Simulation summary

HSE06 run on O₃W [P2₁/c], Mn_W finished: distance from the Mn atom to its nearest neighbour, O (charge +1) = 1.77 Å, displacement of the Mn atom from the lattice site (charge +1) = 0.52 Å, distance from the Mn atom to its nearest neighbour, O (charge -2) = 1.76 Å, displacement of the Mn atom from the lattice site (charge -2) = 0.08 Å, distance from the Mn atom to its nearest neighbour, O (charge -4) = 1.87 Å, displacement of the Mn atom from the lattice site (charge -4) = 0.18 Å
r²SCAN run on ferroelectric LiO₃Ta [R3c], Mn_Li (remark: this charge state isn't settled) finished: distance from the Mn atom to its nearest neighbour, O (charge +3) = 1.91 Å, displacement of the Mn atom from the lattice site (charge +3) = 0.27 Å, distance from the Mn atom to its nearest neighbour, O (charge +2) = 1.93 Å, displacement of the Mn atom from the lattice site (charge +2) = 0.17 Å, distance from the Mn atom to its nearest neighbour, O (charge +1) = 2.06 Å, displacement of the Mn atom from the lattice site (charge +1) = 0.06 Å
HSE06 run on HfO₄Zr [P1̄], Mn_Zr, an ordered alloy (remark: this charge state isn't settled) finished: distance from the Mn atom to its nearest neighbour, O (charge -1) = 1.87 Å, displacement of the Mn atom from the lattice site (charge -1) = 0.26 Å, distance from the Mn atom to its nearest neighbour, O (charge -2) = 2.08 Å, displacement of the Mn atom from the lattice site (charge -2) = 0.07 Å